Calculations on the (100) surface plane of Ba2Cd2Cu2S5 (space group C2/m, no. 12) (13.2 Å film) with HISS+SOC yield an E_vac − E_CBM of 2.1 eV. With HISS, we obtain for a sheet of Hf4S4Se6Zr (space group Cm, no. 8) (2 layers) an E_vac − E_CBM of 5.0 eV. With HSE06, we obtain for the (100) surface plane of Pb3SSeTe (space group C2/m, no. 12) (19.5 Å film) an E_vac − E_CBM of 3.8 eV. Calculations on the (001) surface plane of BiLi9Sb2 (space group Immm, no. 71) (6.9 Å film) with LDA yield an E_vac − E_CBM of 3.7 eV. Calculations on a sheet of UO2F2 (space group R-3m) (4 layers) with SOGGA yield an E_vac − E_CBM of 6.3 eV. With PBEsol, we obtain for the (11-20) surface plane of Al3As2InN2 (space group P3m1, no. 156) (9.1 Å film) an E_vac − E_CBM of 4.6 eV. Calculations on the (110) surface plane of BaSiSr (space group F-43m, no. 216) (10.9 Å film) with LDA yield an E_vac − E_CBM of 1.8 eV. With HISS+SOC, we obtain for the (11-20) surface plane of B2Ga3NP4 (space group R3m, no. 160) (3.4 Å film) an E_vac − E_CBM of 3.5 eV. Calculations on the (001) surface plane of Ga4O8Si (space group C2/m, no. 12) (15.1 Å film) with PBEsol+D3(BJ) yield an E_vac − E_CBM of 5.4 eV. Calculations on a sheet of SSe3Sn3 (space group P21/m, no. 11) (1 layer) with optB86b-vdW yield an E_vac − E_CBM of 4.7 eV. With HSE12+SOC, we obtain for a sheet of ClSbSe (space group R-3m, no. 166) (1 layer) (remark: doubtful) an E_vac − E_CBM of 5.2 eV. Calculations on the (100) surface plane of InSbSe3 (space group Pnma, no. 62) (5.0 Å film) with HISS yield an E_vac − E_CBM of 4.7 eV. Calculations on the (110) surface plane of fluorite-type F2Hg (21.5 Å film) with r2SCAN+SOC yield an E_vac − E_CBM of 6.2 eV. Calculations on the (100) surface plane of ordered Mg0.2Cd0.8Se (space group I-4, no. 82) (14.4 Å film) with r2SCAN yield an E_vac − E_CBM of 4.8 eV. With r2SCAN, we obtain for the (11-20) surface plane of AlAs4BGa2 (space group R3m, no. 160) (7.7 Å film) an E_vac − E_CBM of 4.1 eV. With r2SCAN+rVV10, we obtain for a sheet of PbBi2S4 (space group R-3m) (2 layers) an E_vac − E_CBM of 5.2 eV. Calculations on a Te atom occupying a Se lattice site in a sheet of HfSe2 (1 in 32) with HSE06 yield an E_vac − E_CBM of 4.8 eV. With rVV10, we obtain for a sheet of BrClZr (space group P21/m, no. 11) (1 layer) an E_vac − E_CBM of 4.1 eV. Calculations on the (001) surface of Pb7Se6Te (space group C2/m) (9.6 Å film) with MVS yield an E_vac − E_CBM of 3.2 eV. Calculations on the (100) surface plane of AgI2Tl (space group I4/mcm, no. 140) (12.3 Å film) with r2SCAN yield an E_vac − E_CBM of 4.4 eV. With LDA, we obtain for a sheet of MoSSe (space group Pmmn, no. 59) (2 layers) an E_vac − E_CBM of 4.4 eV. Calculations on a sheet of Al2Te5 (space group C2/m, no. 12) (2 layers) with rVV10 yield an E_vac − E_CBM of 3.9 eV. Calculations on the (110) surface plane of AgBaS2ScSe (space group Cmcm, no. 63) (3.8 Å film) with r2SCAN yield an E_vac − E_CBM of 3.3 eV. With MS-PBEl, we obtain for the (100) surface of RbSr2BiO5 (space group Immm) (8.5 Å film) an E_vac − E_CBM of 2.4 eV. With N12, we obtain for the (11-20) surface plane of Al3As3InP (space group P3m1, no. 156) (4.0 Å film) an E_vac − E_CBM of 3.3 eV. Calculations on the (11-20) surface plane of AlAsSZn (space group R3m, no. 160) (5.9 Å film) with LDA yield an E_vac − E_CBM of 4.4 eV. With r2SCAN, we obtain for the (010) surface plane of AsCs2Tl (space group Amm2, no. 38) (11.2 Å film) an E_vac − E_CBM of 1.4 eV. Calculations on the (010) surface plane of LiNaSe2Zn (space group C2/m, no. 12) (4.0 Å film) with PBEsol yield an E_vac − E_CBM of 2.7 eV. With r2SCAN, we obtain for a (001) film of GeHgRb2Se4 (about 14 Å thick (on the ordered crystal's own axes), with Te for the outermost Se) (remark: doubtful: the cells may differ in a second way, such as a distortion that only some of them made, so their differences needn't come from the stated change) an E_vac − E_CBM of 3.7 eV. With PBEsol, we obtain for the (010) surface plane of As3Ga2In2Sb (space group Cm, no. 8) (6.3 Å film) an E_vac − E_CBM of 4.7 eV. With PBEsol+D3, we obtain for a sheet of Ga5In3S4Se4 (space group Pm, no. 6) (2 layers) (remark: doubtful) an E_vac − E_CBM of 4.1 eV. With r2SCAN+D4, we obtain for the (110) surface plane of ordered NaCl0.8Br0.2 (space group C2/m, no. 12) (7.6 Å film) an E_vac − E_CBM of 1.6 eV.